Calculated properties

formula; symmetry; case; method; remark; result
reaction Ru(cyclo[C(CH2CH2)CHCHCHCH])(EtCp)* → Ru(EtCp)* + cyclo[C(CH2CH2)CHCHCHCH]* on Al/Ru-terminated RuAl(110); -; -; harmonic transition-state theory on RPBE//rev-vdW-DF2; -; log10 k_b (s⁻¹ per site, unit coverages) at 300 °C 0.4
adsorbed CH3CH(CH3)OH on Me-amd-precovered (3.1 nm⁻²) Ru(0001); -; 1.59 nm² cell, Me-amd: N,N'-dimethylacetamidinate; rev-vdW-DF2; -; "maximum C–C bond distance in the adsorbate 1.53 angstrom; C–O bond distance in the adsorbate 1.44 angstrom"
CO(ad) on a Mo(110) slab preloaded with 2.3 acac ligands per nm²; -; 1.75 nm² cell, acac: acetylacetonate; rev-vdW-DF2; "this method missed its lab check on clean surfaces; the layer has a lower arrangement that the search missed"; adsorbate binding energy (negative = attractive) -2.01 eV
the reaction [CH3][N]1[SiH]2[N]([CH3])[C]12[CH3]* → cyclo[C(CH3)(NCH3)N(CH3)SiH]* on Ni/Si-terminated NiSi(010) (axes b < a < c); -; -; r²SCAN+rVV10//rev-vdW-DF2; "the same calculation in rev-vdW-DF2 missed its lab check; a pose with a barely broken bond is lower; it probably has a faster way to split; further bonds break past the saddle"; intrinsic activation energy of the surface step, from the adsorbed reactant 0.43 eV
amorphous oxide with a metal composition of In:Ga:Zn = 3:2:1; -; "Ga atom (bonded to 6 O; 3.04 Å from the defect) at interstitial H (charge +1; as a hydroxyl; nearest metals In at 2.4 Å, In at 2.6 Å, Ga at 3.0 Å, In at 3.1 Å and In at 3.3 Å)"; r²SCAN; "such values missed their lab check; a learned potential made the glass"; "⁷¹Ga quadrupole coupling C_Q (eQV_zz/h) -17.2 MHz; quadrupole asymmetry parameter η 0.89"
C-substituted InAlP2 (P-4m2, 12.5% of the Al sublattice, dopant concentration 1.4×10²¹ cm⁻³); -; chemically ordered alloy, supercell of neutral dopants, lattice constants from undoped r2SCAN, m dopant site, SOC not included; r²SCAN; "not checked against measurements; another form is close in energy, and other methods may prefer it; one dopant per cell can't show mixed charge states"; number of mobile carriers per dopant in the bands of the host 0.00
α-AlF3(01-12) at its fivefold site; -; ligand transfer F* + Al(C2H5)3 → C2H5* + AlF(C2H5)2, which hands C2H5 to a top Al atom (originally bonded to 5 F), 1.92 nm² cell; ωB97M-V//r²SCAN+rVV10; not checked against measurements; energy of the most strongly bound state found relative to the separated reactants -2.46 eV
Se vacancy with one Cl atom added, near the a-HfO2/ML-WSe2 interface; -; distance to interface 1 = 1.6 Å, in 1L-WSe2; HSE06+D3(BJ); "one site in one model; not checked against measurements"; "Cl binding energy at fixed charge state q = 0 (free-atom reference, positive = bound) 3.54 eV; binding energy relative to a free Cl atom, positive if bound, Fermi level at the valence-band top of 1L WSe2 4.78 eV; binding energy of Cl relative to the free atom (positive = bound), Fermi energy at the gap centre of monolayer WSe2 3.90 eV"
amorphous oxide with a metal composition of In:Ga:Zn = 4:2:3; -; "In atom (with a share of the trapped electrons; neighbours O at 2.18, 2.19, 2.20 and 2.30 Å; nearest metal In at 3.03 Å; 1.41 Å from the defect) at an O vacancy with one H 3.4 Å away (charge -1; as H on metal; the missing O was bonded to 1 In, 1 Ga and 2 Zn; the metals nearest to the vacant site are In at 1.4 Å, In at 2.1 Å, In at 2.1 Å, Zn at 3.0 Å and Ga at 3.4 Å)"; r²SCAN; "a learned potential made the glass; metals trap two of the electrons, and in HSE06 such forms are almost never as stable as charge +1"; gain ΔN_s in sphere-integrated s-state occupation, referenced to the same atom in the defect-free system 0.14
α-quartz SiO2(0001) with 9.7 F per nm², after replacing 1.4 O per nm² by 2 F each; -; reaction O(surface) + F2(g) → 2 F(surface) + 1/2 O2(g), 1.44 nm² cell; HSE06//r²SCAN+rVV10; not checked against measurements; cumulative average reaction energy up to this coverage, starting from zero -3.85 eV
the aqueous reaction H2O + Si(OH)2(OSiH3)(CH2CH2CF3) → SiH3(OH) + Si(OH)3(CH2CH2CF3); -; undissociated molecules at 1 mol/L in pure water, no explicit solvent; ωB97M-V/C-PCM//B3LYP-D4; checked against only a few measurements; Δ_rG(25 °C) 8.1 kJ mol⁻¹
Pd/o-Hf0.5Zr0.5O2/Pd stack in short circuit ((001)-oriented Pca2_1 film, (111)-oriented metal); -; 8-cation-layer film, cation-ordered, fcc Pd electrodes strained to the film's lattice, monodomain, sharp interfaces, polarization referenced to the cubic fluorite phase; HSE06 band edges on the r²SCAN+rVV10 line-up; "this method missed its lab check; the electrode is strained by up to 5.4%"; "n-type Schottky barrier with polarisation pointing away from the interface 2.77 eV; Φ_n (P pointing toward the interface) 3.43 eV; hole SBH at the interface on the tail side of the polarization vector 2.99 eV; φ_Bp at the interface where P points from the film into the electrode 2.34 eV"
the gas-phase protolysis TaCp(CO)4 + HI → TaI(CO)4 + CpH; -; -; PBE0-D3(BJ)//ωB97X-D3(BJ); the same calculation in ωB97M-V missed its lab check on transition metals' reaction enthalpies; ΔH_rxn at 298 K 90.6 kJ mol⁻¹
amorphous oxide with a metal composition of In:Ga:Zn = 1:1:4; -; free of defects; r²SCAN; "such values missed their lab check; a learned potential made the glass"; "¹⁷O NMR quadrupolar coupling C_Q (mean absolute value, averaged over 6 melt-quench models) 3.07 MHz; ¹⁷O ⟨abs(C_Q)⟩ (min over 6 quenched cells) 2.97 MHz; average magnitude of the ¹⁷O quadrupole coupling constant C_Q, highest of 6 melt-quenched structures 3.19 MHz; 1σ variation of the mean ¹⁷O C_Q magnitude across 6 quenched samples 0.08 MHz; mean magnitude of the ⁶⁷Zn nuclear quadrupole coupling constant C_Q, averaged over 6 quenched samples 20.1 MHz; lowest average absolute ⁶⁷Zn quadrupole coupling constant C_Q of 6 quenched models 18.3 MHz"
reaction Ni(Me-amd)2(g) + Al(C2H5)3(g) → Ni(s) + Al(Me-amd)(C2H5)2(g) + CH3NC(CH3)NCH2(g) + C2H6(g); -; Me-amd: N,N'-dimethylacetamidinate; CCSD(T) with measured sublimation enthalpies; -; change in enthalpy on reaction, ΔH, at 298 K -1.66 eV
reaction Ir(C2H4)2(Cp)* + O* → Ir(C2H4)2* + cyclo[CH(O)CHCHCHCH]* on Ir(100); -; -; harmonic transition-state theory on RPBE//rev-vdW-DF2; "the path may rise further; a lower minimum lies just before the saddle; only an estimate, as no saddle converged"; "log10 of the forward rate constant in site⁻¹ s⁻¹ at 200 °C and unit coverages 8.5; log10 of the forward rate constant in site⁻¹ s⁻¹ at 300 °C and unit coverages 9.1; log10 of the forward rate constant in site⁻¹ s⁻¹ at 400 °C and unit coverages 9.5"
zinc-blende SiGe; F-43m; Ga on Si's site next to P on Ge's site, an ordered alloy, charge 0, C3v symmetry, local vibrational mode: the 2nd highest of 4, mainly a stretch of Ga-P, in a phonon gap; r²SCAN; its lab check passed, but had no case like this; "ν_harm 293 cm-1; ω_harm (64-site cell, 1 k-point) 296 cm-1"
monoclinic HfO2; -; S substitutional on O neighboring an O monovacancy (SO–VO), on O bonded to 3 Hf at 2.08 Å on average and O bonded to 3 Hf at 2.08 Å on average, magnetization 1 μB per cell at charge -1 and 0 μB per cell at charge -2; DD-r²SCAN; "it has rearranged away from the named sites; one charge is never the lowest (negative U); the host also self-traps holes; such values missed their lab check"; full width at half maximum of the emission band at 0 K for hole capture at charge -2 0.44 eV
rhombohedral AlLaO3; -; Si at an interstitial site (Si_i); G₀W₀@r²SCAN + r²SCAN relaxation energies; "r2SCAN misplaces the host's 4f levels; a lower state may be missing; the host's gap may be too narrow; not converged with the cell's size; not checked against measurements"; "(+2/+1) level relative to the valence band maximum 4.55 eV; (+1/0) level relative to the valence band maximum 4.66 eV"
gas-phase reaction Ti(CH3)Cl3 + CH3OH → Ti(CH3O)Cl3 + CH4; -; -; transition-state theory with Eckart tunneling on r²SCAN-D4//ωB97X-D3(BJ); the same calculation in ωB97M-V missed its lab check on rates; "log10(k_∞/cm³ molecule⁻¹ s⁻¹) at 100 °C -16.3; log10(k_∞/cm³ molecule⁻¹ s⁻¹) at 200 °C -16.0; log10(k_∞/cm³ molecule⁻¹ s⁻¹) at 300 °C -15.8; log10(k_∞/cm³ molecule⁻¹ s⁻¹) at 400 °C -15.6"
slab model of the antipolar orthorhombic Pbca ZrO2 (001) surface (free-standing, 6 cation layers); -; hkl for a 10.1 × 5.3 × 5.1 Å cell, ε_biax = +3%, bare; r²SCAN+rVV10; "not checked against measurements; it may have no barrier to the lower form; only metastable"; "specific surface energy (mean of both faces, relative to the equally strained crystal) 1.84 J/m^2; relative energy (unstrained monoclinic P21/c bulk taken as zero) 644.7 meV per cation; E − E_min (E_min: lowest energy found for this film) 63 meV per cation; magnitude of the vacuum potential step across the slab 0.01 eV"
gaseous Ge(dmae)2; -; name: bis(2-dimethylaminoethoxo)germanium; ωB97M-V without VV10//ωB97X-D3(BJ); -; dipole moment 0.22 D
the reaction SiH3N(CH3)2* → N(CH3)2* + SiH3* on Si-terminated MnP-type RhSi(011) (axes b < a < c) precovered with 3.8 N(CH3)2 per nm²; -; 1.58 nm² cell; harmonic transition-state theory on optB88-vdW//rev-vdW-DF2; "the same calculation in rev-vdW-DF2 missed its lab check on clean surfaces' barriers; an adsorbed state may be short-lived; it may split as it lands; the layer rearranges into a higher form than its reference, and a lower one may exist; only an estimate, as no saddle converged; may be too fast, as any rise to the separated fragments isn't counted"; "log10 of the forward rate constant in s⁻¹ at 200 °C 7.1; log10 of the forward rate constant in s⁻¹ at 300 °C 7.8; log10 of the forward rate constant in s⁻¹ at 400 °C 8.2"
antimony-doped R3m InGaZnO4 with a dopant concentration of 1.4×10²¹ cm⁻³ (11.1% of the gallium sites); -; crystalline, separate Ga and Zn layers, periodic dopants (q = 0, site sym. m), undoped r2SCAN cell, w/o SOC; HSE06 on r²SCAN geometries; "not checked against measurements; another form is close in energy, and other methods may prefer it"; "Sb p level center in the CB above the VBM 5.72 eV; bottom of the Sb p level in the conduction band (above the valence band edge) 5.56 eV; top of the Sb-p-derived conduction-band states above the valence band maximum 5.79 eV; occupation of the Sb p level in the conduction band 0.0 %; share on Sb of the Sb p level in the conduction band 36 %"
a Ga vacancy near the interface of pseudomorphic Al0.5Ga0.5N on GaN(0001); -; 3.6 Å into the GaN from interface 1, the Ga face, (0001), of GaN against Al0.5Ga0.5N, at a site bonded to 4 N; HSE; "one site in one model; the defect moves or rebonds away from this site; this method missed its lab check"; "thermodynamic charge transition level ε(+3/0) referenced to the GaN valence band maximum 0.85 eV; (+3/0) charge transition level below the CBM of GaN 2.36 eV; thermodynamic charge transition level ε(+3/0) referenced to the Al0.5Ga0.5N valence band maximum 1.28 eV; (+3/0) charge transition level below the CBM of Al0.5Ga0.5N 2.87 eV"
SiH3SiH2 adsorbed on silicon-terminated IrSi(011) (lattice axes b < a < c) with a precoverage of 8.9 Cl per nm²; -; periodic surface cell of 1.57 square nanometres; rev-vdW-DF2; "this method missed its lab check on clean surfaces; an adsorbate has partly split"; adsorption energy relative to that on the clean surface (positive = destabilized) 0.81 eV
pristine NiAl(110); -; ordered monolayer of the phosphonic acid C12H27O3P (R-PO(OH)2 → RPO3* + H2, R = dodecyl), packing density 3.46 molecules/nm², 2 per supercell; BEEF-vdW on rev-vdW-DF2 geometries; not checked against measurements; work function of the unfunctionalized surface 4.91 eV
Hf(NEtMe)4 adsorbed on fluorinated bixbyite In2O3(111), with 3.4 bridging F per nm²; -; associative (non-dissociative) adsorption at 0.56 nm⁻²; r²SCAN+rVV10; a bond of the surface opens; "adsorbate net charge from Bader analysis 0.32 e; adsorbate-induced shift of the vacuum level -1.15 eV"
solid Fe2(C2H4OSe2)(CO)6 (C2H4OSe2 has SMILES [Se-]COC[Se-]); -; molecular crystal, space group P21, 2 formula units per primitive cell, an ordered model of a disordered crystal; rev-vdW-DF2; -; "average Fe-C bond distance 1.765 angstrom; average Fe-Se bond distance 2.383 angstrom; mean bridged Fe···Fe interatomic distance 2.563 angstrom; nearest O–H distance between neighboring molecules 2.47 angstrom; nearest O–C distance between neighboring molecules 3.16 angstrom; nearest Se–H distance between neighboring molecules 3.01 angstrom"
amorphous InGaZnO4 of low density (5.24 g/cm³); -; "O atom (bonded to 1 In, 1 Ga and 1 Zn; 3.13 Å from the defect) at an O vacancy with one H 2.8 Å away (charge -1; as H on metal; the missing O was bonded to 2 Ga and 2 Zn; the metals nearest to the vacant site are Ga at 1.5 Å, Ga at 1.6 Å, Zn at 2.5 Å, Zn at 2.8 Å and Ga at 3.6 Å)"; HSE06 on r²SCAN geometries; "such values missed their lab check; a learned potential made the glass; metals trap two of the electrons, and in HSE06 such forms are almost never as stable as charge +1"; nuclear quadrupole coupling constant C_Q of ¹⁷O -5.82 MHz
[MoO2(C2HO4)2(C2H2O4)] in aqueous solution; -; "distorted octahedral, singlet, ligand bound by 4 carboxyl O, protonated at carboxyl O ×4; ligand, in any protonation state: oxalate"; ωB97M-V/SMD//B3LYP-D4 with no outer waters; -; "energy of the highest occupied molecular orbital -10.896 eV; LUMO energy level (E_LUMO, potentially a diffuse state) -0.942 eV; continuum solvation energy -129.9 kJ mol⁻¹; dipole moment 12.54 D"
Mg on Hf's site near the interface of amorphous HfO2 on amorphous InGaZn4O7; -; 0.7 Å into the amorphous HfO2 from interface 1, at a site bonded to 5 O; HSE; "one site in one model; a metastable level; involves a charge at which the stack's own anions bond to each other; not converged with the cell's size; this method missed its lab check; includes rebonding"; mass-weighted distortion ΔQ (+2/+1) 9.0 amu^½ Å